Simulation summary

Crystal	Case	Method	Remark	Spin-only total magnetic moment of the supercell, charge state 0 [μ_B]	O–Si bond length, the shortest bond of the O atom, in charge state 0 [Å]	net atomic charge on the O atom from IAO population analysis, charge state 0 [e]
O interstitial near the interfaces of a ZrO₂/SiO₂/Si(001) gate stack	2.4 Å into the amorphous SiO2 from interface 3, the second interface of SiO2 with ZrO2, bonded to 2 Si at charge 0, bonded to 2 Si at charge -2	HSE06	one site in one model; the defect moves or rebonds away from this site	0.00	1.583	-0.92